{"compound": "V5Se4", "space_group": "I4/m", "method": "rMS-RPBEl", "density of states within about 0.4 eV of the Fermi level [states/eV per atom]": 0.698}
{"compound": "AlB2-type ScB2", "system": "Sr_{Sc} center, x_Sr = 25%", "method": "SG4", "density of states within about 0.4 eV of the Fermi level [states/eV per atom]": 0.358}
{"compound": "TiTaNb3", "space_group": "P-1", "method": "optB88-vdW", "density of states within about 0.4 eV of the Fermi level [states/eV per atom]": 1.445}
{"compound": "Ag4Sn3Se8", "space_group": "R-3m", "method": "BEEF-vdW", "density of states within about 0.4 eV of the Fermi level [states/eV per atom]": 0.288}
{"compound": "Y3Sb", "space_group": "P1", "method": "hybrid DFT (HSE06)", "density of states within about 0.4 eV of the Fermi level [states/eV per atom]": 0.944}
{"compound": "MgTi2Ni3", "space_group": "P4/mmm", "method": "DFT (r2SCAN)", "density of states within about 0.4 eV of the Fermi level [states/eV per atom]": 0.863}
{"compound": "CsCu4Se3", "space_group": "P4/mmm", "system": "V_{Cs}^{0} center, 32 atoms per supercell", "method": "DFT (LDA)", "density of states within about 0.4 eV of the Fermi level [states/eV per atom]": 0.544}
{"compound": "ordered CdSn0.5Si0.5As2", "space_group": "I-42m", "system": "Ag_{Cd} center, 1/8 substitution", "method": "hybrid DFT (HSE06)", "density of states within about 0.4 eV of the Fermi level [states/eV per atom]": 0.155}